Computed values

Formula	Symmetry	Theory	Real permittivity ε′ at 633 nm	Imaginary permittivity ε″ at 633 nm
monoclinic CaAuInAl	C2/m	DFT-r2SCAN	0.22	23
tetragonal PtZnGa	P4/nmm	DFT-r2SCAN	-21	9.9
LaFe2Al3	P6/mmm	DFT-r2SCAN	0.86	21
orthorhombic Pd$_{8}$Bi$_{2}$P	Immm	DFT-r2SCAN	-4.7	19
LaRhAs	P63/mmc	DFT-r2SCAN	2.3	12
tetragonal Y$_{5}$PtS$_{4}$	I4/mmm	DFT-r2SCAN	-4.3	4.5
TiCo4Si2	P42/mnm	DFT-r2SCAN	0.42	28
tetragonal Mn$_{2}$O$_{2}$Se	I4/mmm	DFT-r2SCAN	-5.7	1.7
rhombohedral Y$_{8}$InSb$_{3}$Te$_{4}$	R$\bar{3}$m	r²SCAN+rVV10	6.8	6.4
Pd3InSb2	Cmcm	DFT-r2SCAN	-10	16
orthorhombic Ni$_{2}$Al	Pnma	DFT-r2SCAN	-7.1	16
cubic HfCoPtZn	F$\bar{4}$3m	DFT-r2SCAN	4.5	18
Ca2Pd5Cu2Ag	P4/mbm	DFT-r2SCAN	-3.4	22
tetragonal Ba$_{2}$Pd$_{4}$AuGe$_{3}$	P$\bar{4}$m2	DFT-r2SCAN	-6.0	11
orthorhombic Ta$_{5}$Nb$_{6}$Pt	Immm	DFT-r2SCAN	-7.3	23
orthorhombic Ti$_{3}$AlB$_{4}$	Pmmm	DFT-r2SCAN	2.7	21
cubic V$_{6}$AlAs	Pm$\bar{3}$	DFT-r2SCAN	-0.14	31
orthorhombic Ca$_{3}$Ag$_{2}$Ge$_{3}$	Cmcm	DFT-r2SCAN	8.4	18
cubic CaYPdAu	F$\bar{4}$3m	DFT-r2SCAN	-6.7	9.5
orthorhombic Zr$_{2}$CuGeSi$_{3}$	Cmcm	DFT-r2SCAN	6.0	24
hexagonal TiCo$_{6}$Si$_{6}$	P6/mmm	DFT-r2SCAN	3.7	14
Ti3Mn2	P4/mmm	DFT-r2SCAN	3.7	17
Y2Pd3AgSn4	P-4m2	DFT-r2SCAN	-4.9	13
Heusler LuCu$_{2}$In	Fm$\bar{3}$m	DFT-r2SCAN	-1.3	18
tetragonal MgHf$_{2}$Ga$_{2}$	P4/mbm	DFT-r2SCAN	-0.42	25
hexagonal PtGa	P6$_{3}$/mmc	DFT-r2SCAN	-3.4	17
tetragonal La$_{2}$MgAu$_{4}$Ga$_{3}$	P$\bar{4}$m2	DFT-r2SCAN	-4.7	17
hexagonal Ni$_{3}$InGe$_{2}$	P6/mmm	DFT-r2SCAN	-6.8	16
tetragonal Mg$_{2}$NiRh$_{2}$PdZn$_{2}$	P$\bar{4}$m2	DFT-r2SCAN	-5.1	19
cubic W$_{2}$Ni$_{21}$B$_{6}$	Fm$\bar{3}$m	DFT-r2SCAN	-3.6	26
orthorhombic FeZnGe	Pmmm	DFT-r2SCAN	14	23
orthorhombic CaZn	Pnma	DFT-r2SCAN	-11	7.9